Simulation summary

BaOs2O8 (C2/m) / r2SCAN+rVV10 / field gradient Vzz (Os) -10.8 ×10²¹ V/m² / field gradient's asymmetry (Os) 0.79
K2Na2HgSb2 (R-3m) / r2SCAN+rVV10 / field gradient Vzz (Hg) -65.4 ×10²¹ V/m² / field gradient's asymmetry (Hg) 0.00 / quadrupole coupling size (Hg) 612 MHz / highest NQR line (Hg) 306 MHz
Ir5AuZn6 (Immm) / r2SCAN / field gradient Vzz (Au) -4.78 ×10²¹ V/m² / field gradient's asymmetry (Au) 0.87 / quadrupole coupling size (Au) 63.2 MHz / highest NQR line (Au) 35.4 MHz
TlAuI2Cl2 (C2/c) / r2SCAN+rVV10 / field gradient Vzz (Au) -7.98 ×10²¹ V/m² / field gradient's asymmetry (Au) 0.81 / quadrupole coupling size (Au) 106 MHz / highest NQR line (Au) 58.3 MHz
IrNb3(PO4)6 (R3) / r2SCAN / field gradient Vzz (Ir) -0.22 ×10²¹ V/m² / field gradient's asymmetry (Ir) 0.00 / quadrupole coupling size (Ir) 4.40 MHz / highest NQR line (Ir) 2.20 MHz
Sc4AuC3 (P6_3/mmc) / r2SCAN / field gradient Vzz (Au) 18.1 ×10²¹ V/m² / field gradient's asymmetry (Au) 0.00 / quadrupole coupling size (Au) 240 MHz / highest NQR line (Au) 120 MHz
Zr2Mn3Ir (R-3m) / r2SCAN / field gradient Vzz (Ir) -7.17 ×10²¹ V/m² / field gradient's asymmetry (Ir) 0.58 / quadrupole coupling size (Ir) 141 MHz / highest NQR line (Ir) 74.6 MHz
TiPd2Pt (P4/mmm) / r2SCAN / field gradient Vzz (Pt) -14.5 ×10²¹ V/m² / field gradient's asymmetry (Pt) 0.00